First-principles data

- Al adatom on graphene, biaxial tensile strain ε = 3%, single-adatom limit: r²SCAN+rVV10 adatom–C bond length (shortest) at the lowest-barrier diffusion transition state 2.32 Å, Δz from the clean surface's topmost atom, at the saddle point of the hop with the lowest activation energy 2.17 Å, net atomic charge from Bader analysis at the saddle of the easiest hop 0.83 e, absolute value of the Hirshfeld-projected spin moment on the adatom, easiest-hop TS 0.00 μ_B